Simulation summary

- monoclinic LiAgF<sub>4</sub>(001) surface in No. 14, 12.1 Å thick film: r²SCAN+SOC (remark: doubtful: it includes the strain energy of another functional's geometry) surface energy 0.22 J/m²
- monoclinic ordered HfTa<sub>0.5</sub>Nb<sub>0.5</sub>C<sub>2</sub>(010) surface in No. 12, 6.4 Å thick film: DFT-r2SCAN density of states within about 0.2 eV of the Fermi level 0.363 states/eV per atom